Calculated properties

| Formula | Case | Theory | Remark | Reverse barrier [eV] |
|---|---|---|---|---|
| a-SiO₂ surface, OH coverage 4.1 nm⁻² | etch step (*O)2Si(OH)2 + H2O(g) → (*O)Si(OH)3 + *OH (H2O breaking the Si-O back bond), four-coordinate silicon site, initial bond distances to oxygen 1.60, 1.63, 1.64 and 1.64 Å, 1.45 nm² cell | r2SCAN+rVV10 | this method missed its lab check on barriers; a higher saddle may lie on the way; one patch of a glass that a learned potential made; one site of one small amorphous model; the surface is metastable, as it has a lower form | 0.99 |